{"compound": "rhombohedral GeSe", "space_group": "R3m", "method": "r2SCAN", "CBM effective mass [m_0]": 0.26}
{"compound": "Al₃PAs₂", "space_group": "I-4m2", "method": "LDA", "remark": "doubtful", "CBM effective mass [m_0]": 0.31}
{"compound": "calcite-type MgCO₃", "method": "PBE", "CBM effective mass [m_0]": 1.17}
{"compound": "Mg₃CdSe₄", "space_group": "P-43m", "method": "PBEsol", "CBM effective mass [m_0]": 0.16}